Simulation summary

| compound | symmetry | system | theory | result |
|---|---|---|---|---|
| Hf2AlB6 | P6/mmm | - | LDA | density of states within about 0.2 eV of the Fermi level 0.145 states/eV per atom |
| L12 Pd3Pt | Pm-3m | (001)-plane biaxial strain: -1% | HSE06 | density of states within about 0.2 eV of the Fermi level 1.369 states/eV per atom; energy relative to the unstrained cell 1.300 meV/atom; mean in-plane stress, positive in tension -0.660 GPa |
| lanthanum monosilicide | Pnma | using the ZrSi cell parameters | PBEsol | density of states within about 0.2 eV of the Fermi level 0.687 states/eV per atom |
| CoPdSn4 | P4/mmm | - | TPSS | density of states within about 0.2 eV of the Fermi level 0.447 states/eV per atom |